Simulation summary

Q: What does r2SCAN+rVV10 give for SiCl$_{4}$/m-HfO$_{2}$(-111) (clean surface) (coverage 0.76 per nm², reacted: split into SiCl3 (on Hf and O) and Cl (on Hf), 1 Si-Cl bond opened) (remark: not checked against measurements; other products may be lower)?
A: The adsorption energy with surface reaction, referenced to the gas-phase molecule (exothermic negative) is -2.96 eV.

Q: What does rev-vdW-DF2 give for the reaction Ni(tmeda)Cl2* → NiCl2* + tmeda* on Ni/Si-terminated NiSi(111) (tmeda: tetramethylethylenediamine) (remark: this method missed its lab check; the path may rise further; it probably has a faster way to split; only an estimate, as no saddle converged)?
A: The activation barrier relative to the adsorbed reactant is 0.33 eV and the saddle-point energy with respect to the gaseous reactant is -1.88 eV.